First-principles data

With r2SCAN meta-GGA, we obtain for Sc3Hf4Zr2 (space group P-1) a product of resistivity and electron mean free path along the least favourable axis of 35.7 ×10⁻¹⁶ Ω m². With r2SCAN meta-GGA, we obtain for CuAgAl (space group I4mm) a product of resistivity and electron mean free path along the least favourable axis of 16.6 ×10⁻¹⁶ Ω m². With r2SCAN+rVV10, we obtain for Sr2AgBi2 (space group C2/m) a product of resistivity and electron mean free path along the least favourable axis of 245 ×10⁻¹⁶ Ω m². With r2SCAN meta-GGA, we obtain for BaCaSi4 (space group Pbam) a product of resistivity and electron mean free path along the least favourable axis of 53.1 ×10⁻¹⁶ Ω m². Calculations on ordered Li3Mg1.5Zn0.5 (space group P2_1/m) with r2SCAN meta-GGA yield a product of resistivity and electron mean free path along the least favourable axis of 15.3 ×10⁻¹⁶ Ω m². Calculations on NbPd8 (space group I4/mmm) with r2SCAN meta-GGA yield a product of resistivity and electron mean free path along the least favourable axis of 12.5 ×10⁻¹⁶ Ω m². Calculations on Hf3RhGe3 (space group C2/m) with r2SCAN meta-GGA yield a product of resistivity and electron mean free path along the least favourable axis of 33.8 ×10⁻¹⁶ Ω m². Calculations on MgRh3B (space group P6_3/mmc) with r2SCAN meta-GGA yield a product of resistivity and electron mean free path along the least favourable axis of 11.3 ×10⁻¹⁶ Ω m². With r2SCAN meta-GGA, we obtain for NaBa6 (space group P-1) a product of resistivity and electron mean free path along the least favourable axis of 65.9 ×10⁻¹⁶ Ω m² and a transport spin polarization Pt of -16 %. With r2SCAN meta-GGA, we obtain for Nb6Ni7 mu phase a product of resistivity and electron mean free path along the least favourable axis of 23.7 ×10⁻¹⁶ Ω m². Calculations on Ni2RhSe4 (space group P-1) with r2SCAN meta-GGA yield a product of resistivity and electron mean free path along the least favourable axis of 29.9 ×10⁻¹⁶ Ω m². With r2SCAN meta-GGA, we obtain for Mg (space group P6_3/mmc) a product of resistivity and electron mean free path along the least favourable axis of 10.7 ×10⁻¹⁶ Ω m². Calculations on Ni7IrPt4 (space group P-3m1) with r2SCAN meta-GGA yield a product of resistivity and electron mean free path along the least favourable axis of 48.1 ×10⁻¹⁶ Ω m². Calculations on La3Pt4In7 (space group C2/m) with r2SCAN meta-GGA yield a product of resistivity and electron mean free path along the least favourable axis of 38.3 ×10⁻¹⁶ Ω m². Calculations on Ag13Al3 (space group Amm2) with r2SCAN meta-GGA yield a product of resistivity and electron mean free path along the least favourable axis of 14.2 ×10⁻¹⁶ Ω m². With r2SCAN meta-GGA, we obtain for La2Si3 (space group P-1) a product of resistivity and electron mean free path along the least favourable axis of 53.7 ×10⁻¹⁶ Ω m².